First-principles data

optB88-vdW run on α-titanium (P63/mmc) finished: change in relaxed volume from rev-vdW-DF2's = 0.5 %
r²SCAN run on hydrogen interstitial defect in amorphous In-Ga-Zn oxide of metal composition In:Ga:Zn = 3:1:2, charge +1, as a hydroxyl whose O is bonded to Zn at 2.11 Å, In at 2.17 Å, In at 2.34 Å, with the next O 2.15 Å from H (remark: a learned potential made the glass; this method's wavenumbers just missed their lab check) finished: harmonic O-H stretch wavenumber = 3484 cm-1, O-H bond length = 0.980 Å, Bader charge of H = 0.59 e
HSE06 run on wurtzite AlN (P63mc), vacancy of N next to interstitial H, in its lowest form at each charge (remark: not checked against measurements) finished: transition level above valence band (0/-1) = 4.77 eV, pressure coefficient of the transition level's height above the valence band (0/-1) = 7 meV/GPa, pressure coefficient of the transition level's depth below the conduction band (0/-1) = 37 meV/GPa
PBEsol run on copper (Fm-3m), step edge parallel to [001] between (110) terraces, unreconstructed, one layer high, from the vicinal (320) surface with terraces 6.3 Å wide, for the Cu atom with 7 neighbours within 3.03 Å finished: outward displacement from the bulk site (normal to the vicinal surface) = -0.08 Å, mean change in its bond lengths from the bulk = -1.8 %, centre of its occupied d states (relative to the Fermi level) = -2.38 eV
PBEsol on rescaled r2SCAN geometries run on CuAl2 (I4/mcm), Ti-F pair (Ti on Al's site and interstitial F), θ phase structure, 96-site supercell (remark: not checked against measurements; the interaction reaches far, so further shells and periodic images may matter; only an order of magnitude, with no vibrational entropy) finished: log10 of the equilibrium pairing constant (the pairs' concentration over the product of the lone atoms', all per host atom, in dilute solution at 100 °C) = 3.0, log10 of the equilibrium pairing constant (the pairs' concentration over the product of the lone atoms', all per host atom, in dilute solution at 400 °C) = 2.0
r2SCAN (VASP) run on Ru (Fm-3m), Cu on Ru's site at the intrinsic stacking fault on (111), relative to its site in the bulk (remark: not checked against measurements) finished: site energy (1.1 Å from the fault's middle, in hexagonal stacking) = 0.308 eV, site energy (3.2 Å from the fault's middle, in cubic stacking) = 0.058 eV, site energy (5.4 Å from the fault's middle, in cubic stacking) = -0.065 eV, site energy (9.8 Å from the fault's middle, in cubic stacking) = -0.017 eV
r²SCAN run on monoclinic (P21/c) ZrO2 with La on 12.5% of the cation sites and compensating vacancies on 3.12% of the O sites, with the dopants clustered on neighbouring sites, stress-free, Zr28La4O62 cell (remark: not checked against measurements; the polar phase is strongly distorted; a more distorted form of the stress-free monoclinic phase is lower) finished: energy relative to the polar Pca21 phase = -15.2 meV per formula unit
harmonic transition-state theory on RPBE//rev-vdW-DF2 run on splitting of chemisorbed AlHF into adsorbed AlH and a fluorine adatom on Al-terminated Al3Ta(110) finished: log10 of the forward rate constant in s⁻¹ (200 °C) = 7.1, log10 of the forward rate constant in s⁻¹ (300 °C) = 8.2, log10 of the forward rate constant in s⁻¹ (400 °C) = 8.9, log10 of the backward rate constant in s⁻¹ (300 °C, per site at unit coverages) = 12.9
ωB97M-V without VV10//ωB97X-D3(BJ) run on gaseous TeOBr, name: bromooxotellurium finished: dipole moment = 3.20 D
RPBE run on O vacancy near the amorphous HfO2/amorphous In2O3 interface, 1.0 Å into the amorphous HfO2 from interface 1, total charge 0, reaction: the O vacancy + H2 → 2 H on its cations (remark: one path at one site in one model; an end point may not be fully relaxed; may include a change elsewhere in the stack; more than one step, with one saddle converged; not checked against measurements) finished: energy of the transition state relative to the neutral site alone and H2 in the gas = 1.63 eV
r2SCAN ΔSCF run on amorphous In-Ga-Zn oxide (In:Ga:Zn = 1:3:2), Zn atom (with a share of the trapped electrons; neighbours O at 1.98, 2.04 and 2.19 Å; nearest metal Ga at 2.37 Å; 2.45 Å from the defect) at interstitial H (charge -1; as a hydroxyl; nearest metals Ga at 2.3 Å, Zn at 2.5 Å, Ga at 2.8 Å, Zn at 2.8 Å and Ga at 2.9 Å) (remark: not checked against measurements; a learned potential made the glass; metals trap two of the electrons, and in HSE06 such forms are almost never as stable as charge +1; without the cell's charged background, about 0.2 eV higher per unit of positive charge) finished: core-level Zn 2p binding-energy shift (relative to its element's mean in the defect-free film) = 0.07 eV
r²SCAN run on wurtzite gallium nitride (P63mc), B diffusing interstitially, path: the lowest for long-range travel within one plane, charge +3 (remark: a rival form or path lies close; not checked against measurements) finished: migration barrier at a hydrostatic volume change of -1.5% = 1.258 eV, migration barrier at a hydrostatic volume change of +1.5% = 1.214 eV, migration barrier at -2% biaxial strain in the (001) plane = 1.357 eV, migration barrier at +2% biaxial strain in the (001) plane = 1.132 eV, migration barrier at -1% strain under uniaxial stress along [100] in the most favourable orientation = 1.205 eV, migration barrier at +1% strain under uniaxial stress along [100] in the most favourable orientation = 1.174 eV
r2SCAN-D4/SMD//B3LYP-D4 run on Ge–Ge bond oxidation in GeH(GeH3)(OH)-GeH3 (a germanium cluster model) by H2O2 in aqueous solution, 3 further explicit waters, etchant at 1 mol/L, an alternative to the lowest path found, one-step oxidation (remark: this method missed its lab check; ωB97M-V's barriers for Ge and SiGe are far above those from measured etch rates) finished: Gibbs energy barrier at 25 °C (largest rise from the reactants or any minimum reached first) = 92.1 kJ/mol
r²SCAN run on hafnium nitride (Fm-3m), Al replacing Hf (Al_{Hf}) (remark: not checked against measurements) finished: solution energy (against bulk Al and bulk Hf) = 2.10 eV
ωB97M-V//r2SCAN+rVV10 run on SiMe3Cl adsorbed on amorphous InGaZnO4 with 6.9 OH per nm², coverage 0.86 per nm², intact (remark: not checked against measurements; partly dissociated, with a bond stretched by over 18%; one small patch, and a learned potential made the glass; the surface is metastable, as it has a lower form; at best metastable, as a reacted form is lower in r2SCAN+rVV10) finished: adsorption energy (negative if bound) = -0.83 eV
HSE06 (relaxed in HSE06) run on chlorine interstitial defect in amorphous In-Ga-Zn oxide of metal composition In:Ga:Zn = 4:1:1, at a site where it rests at charge -1 as a chloride ion, with Cl bonded to Zn at 2.31 Å, Zn at 2.52 Å, In at 2.63 Å, Fermi level at the conduction band minimum, against ½Cl2 (remark: a learned potential made the glass; not checked against measurements; one site in one model; includes a lasting rearrangement of the glass) finished: formation energy (charge -1) = -0.94 eV
HSEsol run on cuprite cuprous oxide, Cl–H complex (Cl_{O}–H_{i}), in its lowest form at each charge (remark: the supercell may bias an open shell's anisotropy; not checked against measurements) finished: lowest principal value of the elastic dipole (positive if it expands the crystal) (charge -1, Fermi level at the valence band top) = -5.2 eV, middle principal value of the elastic dipole (positive if it expands the crystal) (charge -1, Fermi level at the valence band top) = -1.6 eV, highest principal value of the elastic dipole (positive if it expands the crystal) (charge -1, Fermi level at the valence band top) = 3.2 eV
LAK + a Boltzmann-Landauer line model run on polycrystalline C11b MoSi2 interconnect line with a 1 nm nonconducting liner, trench twice as deep as wide, 295 K, diffuse walls, grain length three times the conductor's width (remark: not checked against measurements; some of the line model's inputs missed their lab checks; the grain boundaries' resistance may depend on the cell; the grain boundaries' resistance may not be converged) finished: resistance per length (12 nm wide trench) = 8520 Ω/μm
r2SCAN with HSE06 band edges + a polaron self-interaction correction run on ordered Hf0.5Zr0.5O2 (Cmmm), Al replacing Hf (Al_{Hf}), in the growth that favours it most, with chemical potentials relative to the elements of -6.62 eV for Al and -9.21 eV for Hf (remark: the host itself is unstable; the chemical potentials are unsure; not checked against measurements) finished: formation energy with Fermi level at valence band top (charge 0) = 2.35 eV
ωB97M-V//ωB97X-D3(BJ) run on gaseous InMe2(Me-amd), name: (N,N'-dimethylacetamidinato)dimethylindium finished: change in the cation's energy on relaxing from the neutral's geometry = -0.34 eV
r2SCAN+rVV10 run on Ti-doped monoclinic HfO2 (P21/c) with 6.25% of cation sites substituted, clamped to the polar phase's (111) plane at -2% biaxial strain, in its own lowest orientation, one quasi-random Hf30Ti2O64 cell (remark: the monoclinic phase is strongly distorted) finished: effective coordination number of Ti = 5.3, mean bond length of Ti = 1.954 Å, effective coordination number of Hf = 6.4, mean bond length of Hf = 2.105 Å, effective coordination number of O = 3.2, mean bond length of O = 2.098 Å
RPBE + defect scattering theory run on Ir (Fm-3m), Pd on Ir's site (remark: spin-orbit coupling would change it) finished: residual resistivity in the dilute limit = 1.51 μΩ cm per at.%
ωB97M-V//ωB97X-D3(BJ) run on gaseous ZnCl2(NHMe2), name: dichloro(dimethylamine)zinc (remark: not checked against measurements) finished: vertical ionization energy = 10.33 eV, adiabatic ionization energy (the cation is in loosely held pieces) = 8.88 eV, adiabatic electron affinity = 0.43 eV, anion vertical detachment energy = 1.73 eV
PBEsol (partly with r2SCAN force constants) + T-matrix and Boltzmann transport run on periclase (magnesium oxide), Nb replacing Mg (Nb_{Mg}), neutral, 3 unpaired electrons, 1e20 defects/cm³ (remark: the same calculation in r2SCAN missed its lab check; leaves out scattering by the defect's spin or reorientation) finished: reduction of the lattice thermal conductivity at 300 K = 26 %, added thermal resistivity at 300 K = 6.5 m K/kW
transition-state theory on r2SCAN+rVV10 with RPBE's prefactor run on single Ru adatom on the Co_0.75Sb_0.25 top layer of Co(0001) (remark: not checked against measurements; the adatom is metastable, as it's lower once it enters or rearranges the surface; the added element's arrangement is assumed) finished: rate per path of hopping in the easiest direction (25 °C) = 410 s⁻¹, rate per path of hopping in the easiest direction (100 °C) = 34000 s⁻¹, rate per path of hopping in the easiest direction (250 °C) = 5.3e+06 s⁻¹, rate per path of hopping in the easiest direction (400 °C) = 8.6e+07 s⁻¹
r2SCAN+rVV10 run on polar orthorhombic (Pca21) HfO2 with Al on 12.5% of the cation sites and compensating vacancies on 3.12% of the O sites, with the dopants filling adjacent cation planes in turn, normal to the polar phase's a axis, stress-free, Hf28Al4O62 cell, uniform polarization reversal with oxygen crossing the cation planes, through Pbcm finished: mean travel of the anions relative to the cations = 0.869 Å, effective charge of an anion over its travel = -2.01 e
LAK on r2SCAN geometries run on phosphorus-doped 4H-SiC (P6_3mc) containing 1.3×10²¹ cm⁻³ of substitutional P_Si (2.78% of that sublattice), periodic array of neutral dopants, site beside 4 C (quasi-cubic), at the undoped r2SCAN lattice, site symmetry 3m, no spin-orbit coupling (remark: not checked against measurements; another form is close in energy, and other methods may prefer it) finished: dopant scattering potential for electrons (rms matrix element times cell volume, between states 0.79 Å⁻¹ apart and 0.40 eV from the band edge) = 25 eV Å³
RPBE//rev-vdW-DF2 run on CH2C* → CH2* + C* on Al-terminated γ-TiAl(110) finished: activation barrier from the adsorbed reactant = 1.46 eV
transition-state theory on HSE06-D3(BJ)//r2SCAN+rVV10 run on otherwise H-passivated Si(001)-2×1 surface, reaction SiCl3* + H* → SiCl2* + HCl(g) (elimination from an adsorbed fragment; the group's Cl leaves with the other site's H, and its Si atom bonds to that site) at the two atoms of one dimer (Ge-SiCl3 and Ge-H), 2.36 nm² cell (remark: not checked against measurements) finished: log10 of the rate constant of crossing the barrier in s⁻¹ (400 °C) = -7.0, log10 of the rate constant of crossing the barrier in s⁻¹ (600 °C) = -2.1, log10 of the rate constant of crossing the barrier in s⁻¹ (800 °C) = 0.9, log10 of the rate constant of crossing the barrier in s⁻¹ (1000 °C) = 3.0
HSE06 ΔSCF on r2SCAN+rVV10 geometries run on Cl–Si(111) (one Si–Cl bond per top-layer atom), In atom (in C2H6In; bonded to 2 C, and to Cl of the surface) of reacted InMe3 (split into C2H6ClIn (with Cl from the slab, with no bond to the surface) and CH3 (on Si)), coverage 0.87 per nm² (remark: not checked against measurements; other products may be lower) finished: core-level In 3d5/2 binding-energy shift (relative to In bonded to 3 C in gaseous InMe3) = -0.26 eV
r2SCAN-D4//ωB97X-D3(BJ) run on gas-phase dissociative ionization e⁻ + Mo(NtBu) → Mo + NtBu⁺ (rearranged) + 2 e⁻ (remark: not checked against measurements; a ground state's spin is unsure) finished: thermochemical threshold energy at 0 K = 8.77 eV
CCSD(T)//ωB97X-D3(BJ) run on the gas-phase dissociative ionization e⁻ + ClO3F → ClO2F + O⁺ + 2 e⁻ (remark: not checked against measurements) finished: thermochemical threshold energy at 0 K = 15.61 eV